Simulation summary

| Crystal | Functional | Remark | Result |
|---|---|---|---|
| P21/c MoO2(10-1) on Cmcm ZrSi(001) | r2SCAN+rVV10 | - | work of separation 2.53 J/m²; shortest film–substrate distance 1.96 angstrom; interfacial contact potential 1.18 eV |
| cubic TaN(100)/tetragonal Nb3B2(110) interface | r2SCAN+rVV10 | - | work of separation 3.39 J/m²; shortest film–substrate distance 2.14 angstrom; interfacial contact potential -1.71 eV |
| I-42d CuGaSe2(110) on F-43m GaAs(110) | r2SCAN+rVV10 | - | work of separation 1.36 J/m²; shortest film–substrate distance 2.34 angstrom; interface dipole (ID) 0.119 eV |
| Fm-3m Co2FeAl(110) on F-43m GaAs(110) | r2SCAN+rVV10 | this method failed a lab check: work of separation | work of separation 2.27 J/m² |